We ran DFT (r2SCAN) on YPd$_6$O$_8$ (Fm$\bar{3}$m, cubic) and found that its K$_0$ is 157 GPa. We ran r2SCAN+rVV10 on KTlGeSe$_3$ (C2/m, monoclinic) and found that its EFG V$_{zz}$ (K) is 1.36 ×10²¹ V/m², its (V$_{xx}$ − V$_{yy}$)/V$_{zz}$ at the K site is 0.39, its absolute value of the nuclear quadrupole coupling constant of potassium is 1.98 MHz, its highest K NQR frequency is 1.02 MHz, its EFG V$_{zz}$ (Tl) is -9.22 ×10²¹ V/m² and its (V$_{xx}$ − V$_{yy}$)/V$_{zz}$ at the Tl site is 0.32. When CaGeSeO6 (P-31c) is calculated with DFT (r2SCAN), the m$_e$* is 0.65 m_0. When Ir6GaAl5 (Cmmm) is calculated with DFT (r2SCAN), the real relative permittivity (n² − k²) at 633 nm is 2.0 and the imaginary part of the dielectric function at 633 nm is 15. We ran DFT (r2SCAN) on Na8CeSi6O18 (R-3m) and found that its shear modulus G is 42.4 GPa, its elastic modulus (E) is 110 GPa, its Poisson's coefficient ν is 0.30, its D$_{calc}$ is 3.07 g/cm³, its bulk modulus of elasticity is 93.2 GPa and its universal anisotropy factor A$_U$ is 0.05. We ran DFT (r2SCAN) on IrPtSi (F-43m) and found that its DOS at E$_F$ with SOC is 0.29 per eV per atom and its SOC-corrected cohesive energy is 6.09 eV atom⁻¹. We ran DFT (r2SCAN) on Chevrel-phase CeMo6Se8 (R-3) and found that its 5d orbital population per Ce atom (occupied states) is 1.7, its 4f orbital population per Ce atom (occupied states) is 1.3, its cerium 4f band centre (filled states only, Fermi level at zero) is -0.58 eV, its 4d orbital population per Mo atom (occupied states) is 5.2, its molybdenum 4d band centre (filled states only, Fermi level at zero) is -2.46 eV and its 4p orbital population per Se atom (occupied states) is 4.4. When La$_2$ZnSe$_4$ (P2$_1$/m, monoclinic) is calculated with hybrid DFT (HSE06), the calculated band gap is 0.9 eV. Measurements on La2ZnSe4 (phase not stated) find a band gap of 1.86 eV. When CsCeO(AsO$_4$) (C2/c, monoclinic) is calculated with r2SCAN shifted to the HSE06 gap, the refractive index at 589 nm nearly normal to the bc plane is 1.80, the refractive index along the b axis at 589 nm is 1.86 and the refractive index (589 nm, 4° from c) is 1.98. We ran r2SCAN+rVV10 on RbNa$_2$NpCl$_6$ (R3, rhombohedral) and found that its DOS effective mass m$_d$* of the conduction band is 23 m_0, its 300 K effective density of conduction-band states N$_C$ is 2.8e+21 per cm³, its energy separation to the next conduction band of the same spin is 0.11 eV, its energy offset to the CBM of the other spin channel is 0.78 eV, its density of states effective mass of holes is 22 m_0 and its effective density of states in the valence band at 300 K is 2.6e+21 per cm³. We ran DFT (r2SCAN) on RbBeRhSe$_3$ (Cmcm, orthorhombic) and found that its m$_e$* is 0.66 m_0. We ran DFT (r2SCAN) on Na$_6$HgF$_{12}$ (R$\bar{3}$, rhombohedral) and found that its Hg-projected spin moment magnitude from a calculation with spin-orbit coupling is 0.57 μ_B and its net spin moment μ$_S$ from a spin-orbit calculation is 3.97 μB per formula unit. When Y6Zn2Sb (Immm) is calculated with DFT (r2SCAN), the unscreened intraband plasma energy is 1.49 eV, the minimum unscreened plasma energy over polarizations is 1.25 eV, the energy of the lowest plasmon mode is 13.06 eV, the −Re(ε)/Im(ε) at a wavelength of 633 nm is 0.13, the total solar absorptance of an opaque surface is 45 % and the visible transmittance T$_{vis}$ at a film thickness of 10 nm is 34 %. We ran r2SCAN+rVV10 on Cs$_2$TlSbCl$_6$ (Fm$\bar{3}$m, cubic) and found that its m$_e$* is 0.36 m_0. We ran DFT (r2SCAN) on RhPd$_5$ (P4/mmm, tetragonal) and found that its Im ε$_{inter}$ at ħω = 0.5 eV is 105, its Im ε$_{inter}$ at ħω = 0.75 eV is 67, its Im ε$_{inter}$ at ħω = 1 eV is 45, its Im ε$_{inter}$ at ħω = 1.25 eV is 36, its Im ε$_{inter}$ at ħω = 1.5 eV is 30 and its Im ε$_{inter}$ at ħω = 2 eV is 20. When K$_2$U$_3$N$_6$ (C2/m, monoclinic) is calculated with DFT (r2SCAN), the calculated band gap is 0.7 eV. We ran r2SCAN+rVV10 on C$_{12}$H$_{16}$S$_2$ (Pc, monoclinic) and found that its electron effective mass at 21° from [101] is 1.7 m_0, its m$_e$*[010] is 6.8 m_0 and its electron effective mass at 20° from [10$\bar{1}$] is 12 m_0. When MgGa$_5$ (P$\bar{6}$2m, hexagonal) is calculated with DFT (r2SCAN), the hyperbolic window width is 0.00 eV and the mean imaginary part of the interband dielectric function from 800 to 2500 nm is 97. We ran DFT (r2SCAN) on MgAu5Al (P4/mmm) and found that its mean Bader effective charge Q$_B$ of Mg is 1.65 e, its mean Bader effective charge Q$_B$ of Au is -0.75 e and its mean Bader effective charge Q$_B$ of Al is 2.11 e. When Sr$_2$Ir$_2$In$_3$Sn (Cm, monoclinic) is calculated with DFT (r2SCAN), the DOS at E$_F$ with SOC is 0.45 per eV per atom. We ran DFT (r2SCAN) on Zr$_6$MnSn$_2$ (P$\bar{6}$2m, hexagonal) (remark: metallic, and in good metals electrons carry most of the heat) and found that its Pugh's ductility index (B/G) is 2.05, its longitudinal acoustic velocity is 4.89 km s⁻¹, its transverse speed of sound is 2.66 km s⁻¹, its average elastic wave velocity v$_m$ is 2.96 km s⁻¹, its Debye temperature is 314 K and its minimum lattice thermal conductivity κ$_{min}$ is 0.72 W m-1 K-1. We ran r2SCAN shifted to the HSE06 gap on BaCa$_2$WN$_4$ (Pbca, orthorhombic) and found that its photon energy at which the direct absorption coefficient reaches 1 μm⁻¹ is 3.68 eV, its calculated absorption onset relative to the band gap is 0.03 eV, its photon energy at which the direct absorption coefficient reaches 10 μm⁻¹ is 3.81 eV, its α$_{direct}$ at λ = 589 nm is 0.00 per μm and its photovoltaic efficiency limit of a 0.5 μm film from direct optical transitions is 0.6 %. When Rh$_4$IrAl$_5$ (P4/mmm, tetragonal) is calculated with DFT (r2SCAN), the intraband plasma frequency is 4.34 eV, the r.m.s. Fermi speed is 6.45 ×10⁵ m/s, the product of resistivity and mean free path is 20.3 ×10⁻¹⁶ Ω m², the lowest free-carrier plasma energy is 4.19 eV, the Drude plasma energy (maximum over directions) is 4.41 eV and the resistivity × MFP along the best axis is 19.0 ×10⁻¹⁶ Ω m². We ran r2SCAN+rVV10 on RbSnClF$_2$ (Cm, monoclinic) and found that its energy spacing of the two uppermost valence bands is 1.69 eV. We ran DFT (r2SCAN) on La$_2$ScGe$_2$ (P4/mbm, tetragonal) and found that its mean Bader effective charge Q$_B$ of La is 1.23 e, its mean Bader effective charge Q$_B$ of Sc is 0.87 e and its mean Bader effective charge Q$_B$ of Ge is -1.67 e. We ran DFT (r2SCAN) on Sc$_8$HfZr$_2$ (C2/m, monoclinic) and found that its calculated energy gap including spin-orbit interaction is 0.00 eV. We ran r2SCAN+rVV10 on C$_{10}$H$_6$AgNO$_2$ (C2/c, monoclinic) and found that its effective mass of electrons in the layer plane is 4.5 m_0, its DOS effective mass m$_d$* of the conduction band is 4.2 m_0, its 300 K effective density of conduction-band states N$_C$ is 2.1e+20 per cm³, its CB1–CB2 separation is 0.00 eV, its m$_h$* is 36 m_0 and its in-plane hole effective mass m*$_h$,∥ is 27 m_0. We ran DFT (r2SCAN) on TiCrSi (P$\bar{6}$2m, hexagonal) and found that its calculated band gap is 0.0 eV. When the 121Sb Mössbauer spectrum of Mg2Pd8Sb (C2/m) is calculated with DFT (r2SCAN), the Sb Mössbauer isomer shift with respect to InSb is 1.43 mm/s, the quadrupole coupling eQV_zz at the Sb site is 3.90 mm/s, the EFG V$_{zz}$ (Sb) is -8.90 ×10²¹ V/m² and the (V$_{xx}$ − V$_{yy}$)/V$_{zz}$ at the Sb site is 0.30. We ran r2SCAN+rVV10 shifted to the HSE06 gap on Ra3TeSe2 (P-3m1) and found that its photon energy at which the direct absorption coefficient reaches 1 μm⁻¹ is 2.88 eV, its calculated absorption onset relative to the band gap is 0.22 eV, its photon energy at which the direct absorption coefficient reaches 10 μm⁻¹ is 3.25 eV, its α$_{direct}$ at λ = 589 nm is 0.00 per μm and its photovoltaic efficiency limit of a 0.5 μm film from direct optical transitions is 5.5 %. When LaNiPuO$_6$ (P$\bar{3}$1c, trigonal) is calculated with r2SCAN+U, the electron effective mass in the ab plane is 32 m_0. We ran DFT (r2SCAN) on Ho$_3$In$_5$ (Cmcm, orthorhombic) and found that its mean atoms-in-molecules (AIM) basin volume for Ho is 18.9 Å³ and its mean atoms-in-molecules (AIM) basin volume for In is 29.0 Å³.